Simulation summary

At the DFT-r2SCAN level, TaWPt2 in I-4m2 shows a density of 19.61 g cm⁻³, an atomisation energy per atom of 7.06 eV per atom and an electronic density of states at the Fermi level N(EF) of 0.872 per eV per atom.
At the DFT-r2SCAN level, Lu15In4TiN20 in R3m shows a density of 10.95 g cm⁻³, an energy above the convex hull of competing phases of 61 meV atom⁻¹, an atomisation energy per atom of 5.98 eV per atom and an electronic density of states at the Fermi level N(EF) of 0.08 per eV per atom.
At the DFT-r2SCAN level, YCuOBr2 in No. 67 shows a density of 4.75 g cm⁻³ and an atomisation energy per atom of 4.76 eV per atom.
According to r2SCAN0, the barium manganese oxide Ba35MnO36 in No. 156 has a density of 6.22 g cm⁻³ and an energy above the convex hull of competing phases of 41 meV atom⁻¹.
At the DFT-r2SCAN level, Co3NiGe4 in Pm shows a density of 8.35 g cm⁻³, an atomisation energy per atom of 4.43 eV per atom and an electronic density of states at the Fermi level N(EF) of 0.14 per eV per atom.
At the HSEsol level, Cu16Be7SnGeSi7Te32 in No. 111 shows a density of 5.70 g cm⁻³ and an energy above the convex hull of competing phases of 47 meV atom⁻¹.
At the r2SCAN+rVV10 level, CrSn2O4(PO4)2 in No. 2 shows a density of 3.78 g cm⁻³, an energy above the convex hull of competing phases of 7 meV atom⁻¹ and an atomisation energy per atom of 5.13 eV per atom.
At the DFT-r2SCAN level, the cesium potassium magnesium fluoride Cs2K2Mg3F10 in No. 139 shows a density of 3.96 g cm⁻³, an energy above the convex hull of competing phases of 8 meV atom⁻¹ and an atomisation energy per atom of 4.47 eV per atom.
According to DFT-r2SCAN, Zr3InN in Pm-3m has a density of 7.29 g cm⁻³, an energy above the convex hull of competing phases of 98 meV atom⁻¹, an atomisation energy per atom of 5.81 eV per atom and an electronic density of states at the Fermi level N(EF) of 0.81 per eV per atom.
At the r2SCAN+rVV10 level, MnIn15Te7Se16Cl in No. 8 shows a density of 4.87 g cm⁻³ and an atomisation energy per atom of 3.24 eV per atom.
According to DFT-PBEsol, the yttrium iron silicide YFe2Si3 in No. 164 has a density of 5.58 g cm⁻³, an energy above the convex hull of competing phases of 78 meV atom⁻¹ and an electronic density of states at the Fermi level N(EF) of 0.50 per eV per atom.
At the DFT-r2SCAN level, Nd2MoTe4O14 in No. 2 shows a density of 5.49 g cm⁻³ and an energy above the convex hull of competing phases of 4 meV atom⁻¹.